Calculated properties

We ran DD-RSH-CAM on a substitutional Nb impurity at the Ga site in ordered Ga0.25Al0.75P [#215] (alloy with ordered site occupancies) and found that its nearest-neighbour Nb–P distance, charge state +2 is 2.39 angstrom, its off-centre displacement of the Nb atom at charge +2 is 0.02 angstrom, its nearest-neighbour Nb–P distance, charge state +1 is 2.43 angstrom, its off-centre displacement of the Nb atom at charge +1 is 0.02 angstrom, its nearest-neighbour Nb–P distance, charge state 0 is 2.46 angstrom and its off-centre displacement of the Nb atom at charge 0 is 0.01 angstrom.